Simulation summary

Formula & System & Theory & Remark & Final length of the In-O bond formed in the reaction [angstrom] \\
\hline
OH-covered a-InGaZnO$_4$ with 6.9 OH sites per nm² & reaction O-H* + InEt3 → O-InEt2* + C2H6 (first ligand exchange), calculated in a cell of 1.16 square nanometers & r²SCAN+rVV10 & one patch of a glass that a learned potential made & 2.16 \\